Task: estimate the GGA-PBE result for a neutral Ge vacancy (6-fold site) in SnGe2N4 (Imma) (28-atom cell, from the pure elements) (remark: doubtful).
Answer: energy of formation 6.31 eV